DFT results

Calculations on Pd3As in I-4 with DFT-r2SCAN yield an elastic constant (C16) of -6.2 GPa.